We ran PBEsol on RuMn2Pd (space group P4/mmm) and found that its net magnetization is 0.0 μB per atom.
We ran r2SCAN on wolframite-type ScNbO4 (space group P2/c) and found that its bulk modulus B0 is 181 GPa.
We ran MACE-MPA-0 (machine-learned potential) on In3AsSb2 (space group Imm2) (+1.5% uniaxial strain along [100]) (remark: without LO-TO splitting) and found that its top zone-centre optical mode is 197 cm^-1.
When Pt3Ta2Se8 (space group Pbam) (-3% biaxial strain in the (001) plane, other dimensions held) is calculated with PBE0@PBE, the theoretical min. direct gap is 1.828 eV.
When Li2Si2O5 (space group Ccc2) (+1% biaxial strain in the (001) plane) is calculated with PBEsol (remark: doubtful), the hole conductivity effective mass (directional harmonic mean) is 3.863 mₑ.
When cuprite Cu2O (-3% uniaxial strain along [111]) is calculated with rigid-ion Morse (force field), the lowest q = 0 optical phonon frequency ν_opt (minus sign if imaginary) is -49.97 cm^-1.
When Bi2Te3 (space group R-3m) is calculated with PBE+D3(BJ) (remark: doubtful: the gap is so narrow that the bands may be inverted), the average electron effective mass is 0.09 mₑ. Experiment gives it an electron mass of 0.58 m_e (tetradymite, density-of-states).
When W4SeTe7 (space group P3m1) (-3% uniaxial strain along [1-100], other dimensions held) is calculated with rev-vdW-DF2, the theoretical min. direct gap is 0.819 eV.
When Zr5Nb (space group Pmmm) is calculated with PBE, the a is 3.086 Å, the cell parameter along the b axis is 4.642 Å, the lattice parameter c is 9.278 Å, the calculated density is 6.858 g/cm3 and the mean nearest-neighbor separation is 3.019 Å.
We ran PET-OMat-S (machine-learned potential) on Ce2Ru3Pt3B4 (space group P6/mmm) (remark: without LO-TO splitting) and found that its top zone-centre optical mode is 658 cm^-1.
We ran SevenNet-0 (machine-learned potential) on EuFe2PAs (space group I4mm) and found that its volume is 16 Å³ per atom.
When Hf4ZrN5 (space group R-3m) (-1% biaxial strain in the (0001) plane) is calculated with PET-MAD-S 1.6 (machine-learned potential), the E_strain is 2.615 meV/atom and the mean in-plane stress σ∥ (positive = tensile) is -3.582 GPa.
We ran PET-MAD-S 1.6 (machine-learned potential) on BaSrNBr (space group R3m) and found that its bulk modulus B0 is 43 GPa.
We ran PET-OMat-S+D3(BJ) (machine-learned potential) on K2Na3Ag3Se4 (space group Cm) (-1% biaxial strain in the (001) plane) and found that its volume is 26 Å³ per atom.
We ran PBE on MgScGaC2 (space group P-4m2) (remark: without LO-TO splitting) and found that its top zone-centre optical mode is 503 cm^-1.
We ran WC on ScAlN2 (space group P3m1) (+3.6% uniaxial strain along [11-20]) and found that its theoretical min. direct gap is 3.061 eV.